Calculated properties

Within DFT-LDA, xenon (Xe) (Im-3m) is found to have a total energy relative to the hexagonal close-packed (A3) phase of 12.13 meV/atom.
Kr (R-3m) was studied in LDA (VWN) (remark: doubtful: it includes the strain energy of another functional's geometry), where its total energy relative to the hexagonal close-packed (A3) phase equals 0.54 meV/atom.